## amorphous oxide with a metal composition of In:Ga:Zn = 2:1:3, In atom (bonded to 6 O; to 5 O without the defect; 2.90 Å from the defect) at interstitial H (charge +1; as a hydroxyl; nearest metals Zn at 2.3 Å, Zn at 2.4 Å, Ga at 2.5 Å, In at 2.9 Å and In at 2.9 Å)
r²SCAN results
remark: not checked against measurements; a learned potential made the glass; without the cell's charged background, about 0.2 eV higher per unit of positive charge; with the core hole its sign may differ
initial-state In 1s binding-energy shift (relative to its element's mean in the defect-free film): -0.46 eV
initial-state In 1s binding-energy shift (relative to the same atom without the defect): 0.22 eV

## Al₀.₇₅Sc₀.₂₅N (wurtzite), Zr content 6.25% of cation sites, compensating cation vacancies 2.08% of cation sites, (0001) film, -3% biaxial strain, one Al₃₂Sc₁₂Zr₃N₄₈ SQS
r2SCAN+rVV10 results
effective coordination number of Al: 4.0
mean bond length of Al: 1.881 Å
effective coordination number of Sc: 3.9
mean bond length of Sc: 2.056 Å
effective coordination number of Zr: 4.4
mean bond length of Zr: 2.084 Å

## beta-Ga2O3 (C2/m), interstitial H next to interstitial O, charge -1, C1 but nearly Cs symmetry, atom: the defect's O, with 1 H, 3 Ga and 3 O as neighbours
r²SCAN results
single-atom (Einstein) wavenumber (stiffest axis, with all other atoms held): 952 cm-1
single-atom (Einstein) wavenumber (middle axis, with all other atoms held): 636 cm-1
single-atom (Einstein) wavenumber (softest axis, with all other atoms held): 451 cm-1

## the reaction N2H4* + O* → NH2NH* + OH* on W(110)
rev-vdW-DF2 results
remark: this method missed its lab check; the barrier may be too low, as DFT didn't follow the whole path
activation barrier from the separately adsorbed reactants: 0.60 eV

## amorphous oxide with a metal composition of In:Ga:Zn = 4:1:1, Zn atom (bonded to 4 O at 1.89 to 2.09 Å), pristine, quenched model 4
HSE06 on r2SCAN geometries results
remark: such values missed their lab check; a learned potential made the glass; the sign means little, as η is near 1
quadrupole coupling C_Q of ⁶⁷Zn: -23.4 MHz

## quartz (SiO₂) (P3₂21), Agᵢ defect, μ_tot(q = +1) = 0 μB, μ_tot(q = 0) = 1 μB
HISS + one-dimensional multiphonon theory with HSE06 coupling results
remark: one charge is never the lowest (negative U); one vibration describes it poorly; from an extrapolated curve; near or past the s-wave limit, so it only shows fast capture; such values missed their lab check badly, and real capture can be far faster
direct multiphonon capture cross-section at 300 K (electron capture at charge +1): 3.3e-12 cm²

## Al5W (P6322), interstitial Al
r2SCAN + transition-state theory with r2SCAN vibrations results
remark: this method missed its lab check on diffusion in compounds
log10 of the defect's own diffusion coefficient in cm²/s at 300 °C (along c): -4.4

## amorphous WO3 with 4.1 OH per nm² (a model of tungsten's native oxide), reaction Ru(tmm)(CO)3 → Ru(tmm)(CO)2* + CO (Ru(tmm)(CO)3 = tricarbonyl(trimethylenemethane)ruthenium), 1.46 nm² cell, gas at 10 Pa
transition-state theory on HSE06-D3(BJ)//r2SCAN+rVV10 results
remark: r2SCAN+rVV10 missed its lab check on sticking probabilities; one patch of a glass that a learned potential made; with estimated vibrations
log10 of the net rate per site in s⁻¹, ignoring competing reactions (150 °C): -13.5
log10 of the net rate per site in s⁻¹, ignoring competing reactions (250 °C): -11.1
log10 of the net rate per site in s⁻¹, ignoring competing reactions (350 °C): -9.4
log10 of the net rate per site in s⁻¹, ignoring competing reactions (450 °C): -8.1

## amorphous InGaZnO4 of low density (5.53 g/cm³), O atom (bonded to 2 In and 1 Ga; 3.90 Å from the defect) at interstitial H (charge -1; as H on metal; nearest metals Zn at 1.7 Å, In at 1.9 Å, Zn at 3.0 Å, Ga at 3.3 Å and Ga at 3.5 Å)
r²SCAN results
remark: such values missed their lab check; a learned potential made the glass; usually not the lowest form at this charge
quadrupole coupling C_Q of ¹⁷O: 5.08 MHz
field-gradient asymmetry η: 0.23

## gas-phase dissociative ionization e⁻ + MoCl3(OMe) → MoCl2(OMe)⁺ + Cl + 2 e⁻
CCSD(T)//ωB97X-D3(BJ) results
remark: not checked against measurements
thermochemical threshold energy at 0 K: 11.29 eV

## free-standing (101) slab of tetragonal (P42/nmc) HfO₂ with 2 cation layers, orientation given for a 3.6 × 3.6 × 5.2 Å bulk cell, uncapped film at its equilibrium in-plane lattice constants, areas referred to the as-cut film
PBEsol on r2SCAN+rVV10 geometries results
remark: not checked against measurements
energy of the crystal that it was cut from relative to the bulk monoclinic (P21/c) phase: 134.8 meV per cation

## hafnon (HfSiO₄), Bᵢ defect, atoms exchanged with reservoirs of the pure elements
r2SCAN with HSE06 band edges results
remark: a lower state may be missing; an unsure finite-size correction; not checked against measurements
formation energy with Fermi level in mid gap: 2.81 eV
most stable charge with Fermi level in mid gap: 3 e

## dissociation of adsorbed CO into C* and O* on Ru(101̄5)
RPBE//rev-vdW-DF2 results
activation barrier from the adsorbed reactant: 0.93 eV
energy of the transition state relative to the gas-phase reactant: -0.49 eV

## reactant complex (RC) for the ligand-exchange reaction WCl₅ + SiH(CH₃)₃ → WHCl₄ + SiCl(CH₃)₃ in the gas phase, multiplicity = 2
ωB97M-V//ωB97X-D3(BJ) results
remark: not checked against measurements; strong spin-orbit coupling is left out
enthalpy at 298 K relative to the separated reactants: -43.8 kJ/mol

## amorphous In-Ga-Zn oxide (In:Ga:Zn = 1:1:4), O atom (bonded to 1 In and 3 Zn at 1.88 to 2.13 Å), defect-free, quenched sample 4
LAK on r2SCAN geometries results
remark: such values missed their lab check; a learned potential made the glass
quadrupole coupling C_Q of ¹⁷O: -1.78 MHz

## NH₃-covered Co/Si-terminated CoSi₂(110), lateral cell area: 1.21 nm²
RPBE//rev-vdW-DF2 results
remark: not checked against measurements; at best metastable in rev-vdW-DF2; a forced packing, past saturation; the program warned about an electronic state
mean adsorption energy per adsorbate (negative if bound) (7.4 per nm²): 0.32 eV

## rs-AlN with 4.17 cation% Mg and 2.08 cation% Ta, 0 GPa, Al₄₅Mg₂TaN₄₈ quasirandom supercell, single configuration
r²SCAN results
remark: the same calculation in HSE06 missed its lab check
theoretical band gap (counting any defect levels): 2.57 eV

## Si-rich a-SiN:H with 13 at.% H (Si₅₂N₅₆H₁₆ model), reaction Si-N + H2O → Si-OH + H-N of one molecule with one Si-N bond, at one 1.81 Å bond picked for a low product, with the attacked Si bonded to 1 H, 2 N and 1 Si, and the leaving N to 3 Si at angles of 107° and 133° to the bond, with the molecule beside it, before it reacts
r2SCAN+rVV10 results
remark: the glass is a bond-switching model
Bader charge of the attacked Si: 2.22 e
Bader charge of the leaving N: -2.29 e
Bader charge of the molecule's O: -1.26 e
Bader charge of the transferred H: 0.61 e

## CH₃NC(CH₃)NCH* + O* → CH₃NC(CH₃)NC* + OH* on Ni(111)
harmonic transition-state theory on r2SCAN+rVV10//rev-vdW-DF2 results
remark: the same calculation in rev-vdW-DF2 missed its lab check on barriers
log10 of the forward rate constant in s⁻¹ (200 °C, per site at unit coverages): 0.9
log10 of the forward rate constant in s⁻¹ (300 °C, per site at unit coverages): 3.1
log10 of the forward rate constant in s⁻¹ (400 °C, per site at unit coverages): 4.7
log10 of the backward rate constant in s⁻¹ (300 °C, per site at unit coverages): 1.1

## gas-phase dissociative ionization e⁻ + Ru(Me-amd)(CO) → Ru(CO)⁺ + Me-amd + 2 e⁻, Me-amd: N,N'-dimethylacetamidinato
ωB97M-V//ωB97X-D3(BJ) results
remark: not checked against measurements
thermochemical threshold energy at 0 K: 10.82 eV

## gas-phase dissociation FeCpH⁻ → FeCp⁻ + H
ωB97M-V//ωB97X-D3(BJ) results
remark: not checked against measurements
dissociation energy at 0 K: 3.23 eV

## organosilicate glass (SiCOH) with CH2 as a quarter of its bridges (modelled as Si32C16O48H32), reaction Si-C + HF → Si-F + H-C of one molecule with one Si-C bond, at one 1.86 Å bond picked for a low transition state, with the attacked Si bonded to 2 O and 2 C, and the leaving C to 2 H and 2 Si at angles of 105°, 106° and 126° to the bond
rev-vdW-DF2 on r2SCAN+rVV10 geometries results
remark: the same calculation in r2SCAN+rVV10 missed its lab check on reaction energies; the glass is a bond-switching model
reaction energy (from the free gas and the empty glass, negative if favourable): -1.24 eV

## clean molybdenum (110) surface, MoO2Cl2 adsorbed on a full inhibitor layer of methanethiol (bound by MeSH → CH3S* + ½ H2; 7.8 per nm²), at a gas pressure of 10 Pa, in a 1.54 nm² simulation cell
transition-state theory on rev-vdW-DF2//r2SCAN+rVV10 results
remark: not checked against measurements; the adsorbed precursor is ionized, so this holds only at about one per cell; with estimated vibrations
log10 of the equilibrium fractional coverage by the intact molecule, ignoring reactions (400 °C): -6.0

## amorphous oxide with a metal composition of In:Ga:Zn = 3:1:1, In atom (bonded to 5 O at 2.07 to 2.32 Å), pristine, quenched model 4
r²SCAN results
remark: such values missed their lab check, which had only other elements; a learned potential made the glass; the sign means little, as η is near 1
quadrupole coupling C_Q of ¹¹⁵In: 201 MHz
field-gradient asymmetry η: 0.90

## GaMe3 adsorbed on bare Ir(111), coverage 0.98 per nm², reacted: split into GaCH3 (on Ir) and 2 × CH3 (on Ir), 2 Ga-C bonds opened
vdW-DF2 results
remark: the same calculation in r2SCAN+rVV10 missed its lab check; other products may be lower
reactive adsorption energy from the gas (negative if exothermic): -2.17 eV

## isolated slab with 8 metal-atom layers built from bulk P21/c Hf₀.₅Zr₀.₅O₂ in the (110) orientation, alternating planes of hafnium and zirconium, uptake of 5 H₂O per 38 Å² cell on each face
r2SCAN+rVV10 results
remark: not checked against measurements; some molecules are loosely bound and turn easily; sensitive to the arrangement of H
spacing between cation layers 7 and 8 (counted from the face with the higher vacuum level): 1.554 Å

## gas-phase dissociative electron attachment e⁻ + Ge(allyl)Cl3 → Ge(allyl)Cl2⁻ + Cl
B2GP-PLYP-D3(BJ)//ωB97X-D3(BJ) results
remark: not checked against measurements
thermochemical threshold energy at 0 K: 0.93 eV

## OSG network (SiCOH) of composition Si₂₂C₂₂O₃₃H₆₆ with as many CH3 groups as silicon atoms, reaction Si-O + H2O → Si-OH + H-O of one molecule with one Si-O bond, site selected as typical, Si–O distance 1.63 Å, first shell of 3 O and 1 C for the attacked Si and 2 Si for the leaving O, Si–O–Si = 130°
r2SCAN+rVV10 results
remark: barely checked against measurements; the glass is a bond-switching model; probably about 0.2 eV too low, to judge by coupled cluster on molecules
transition-state energy (relative to the free gas and the empty glass): 1.19 eV
activation barrier (from the molecule's lowest state beside the bond): 1.64 eV

## hydroxylated (1̄11) face of monoclinic-phase ZrO₂ bearing 4.5 bridging OH groups per square nanometer, surface Zr atom (bonded to 6 O, and to O of the adsorbate; 1.2 Å below the adsorbate-free surface's top heavy atom) beside reacted EtCOOH (split into C3H5O2 (on Zr) and H (on O)), at a coverage of 0.75/nm²
r2SCAN ΔSCF on r2SCAN+rVV10 geometries results
remark: its lab check passed, but had no case like this; other products may be lower; less sure for a transition metal in a compound
core-level Zr 3d5/2 binding-energy shift (relative to the substrate's own line): 0.32 eV
initial-state part of the Zr 3d5/2 shift (relative to the substrate's own line): 0.23 eV
final-state (screening) part of the Zr 3d5/2 shift (relative to the substrate's own line): 0.09 eV

## HF-aided breaking of the Si-F bond of Si(OH)₃-F by H2O under aqueous conditions, 3 extra explicit H2O, [etchant] = 1 M, associative pathway
ωB97M-V/SMD//B3LYP-D4 results
remark: this method missed its lab check
Gibbs energy barrier at 25 °C (largest rise from the reactants or any minimum reached first): 75.3 kJ/mol
log10 of the Eyring rate per bond in s⁻¹ (25 °C, 1 mol/L of etchant): -0.4
log10 of the second-order Eyring rate constant per bond in L mol⁻¹ s⁻¹ (25 °C, dilute limit): -0.4

## amorphous oxide with a metal composition of In:Ga:Zn = 5:1:6, O atom (bonded to 2 In, 1 Ga and 1 Zn; 2.83 Å from the defect) at interstitial H (charge -1; as H on metal; nearest metals Zn at 1.6 Å, In at 2.0 Å, Zn at 3.0 Å, Ga at 3.1 Å and Zn at 3.2 Å)
r²SCAN results
remark: such values missed their lab check; a learned potential made the glass; usually not the lowest form at this charge
quadrupole coupling C_Q of ¹⁷O: -2.98 MHz
field-gradient asymmetry η: 0.43

## sixfold-coordinated site on the α-AlF₃ (011̄2) surface, ligand transfer F* + Zn(CH3)2 → CH3* + ZnF(CH3), which hands CH3 to a top Al atom (originally bonded to 6 F), A = 1.92 nm² per surface cell
RPBE//r2SCAN+rVV10 results
remark: not checked against measurements
adsorption energy before reaction (negative if bound): -0.10 eV
reaction energy (from the separated reactants to the separated products): 0.93 eV
reaction energy (from the separated reactants to the adsorbed products, before desorption): 1.90 eV
desorption energy of the gaseous product: -0.97 eV